Calculated properties

Calculations on VWS₄ (space group P3̄m1) (under biaxial strain of -1% in the (0001) plane) with PBE+D3(BJ) yield a strain perpendicular to the (0001) plane of 0.382 %. With GGA-PBE, we obtain for AlNbTiC (space group P3̄m1) (under biaxial strain of -0.75% in the (0001) plane) a strain perpendicular to the (0001) plane of 0.430 %. Calculations on Co₉Mo (space group P6̄m2) (under biaxial strain of -0.8% in the (0001) plane) with GGA-PBEsol yield a strain perpendicular to the (0001) plane of 0.497 %. With GGA-PBEsol, we obtain for AlScLa₂O₆ (space group R3̄) (under biaxial strain of -1% in the (0001) plane) a strain perpendicular to the (0001) plane of 0.721 %.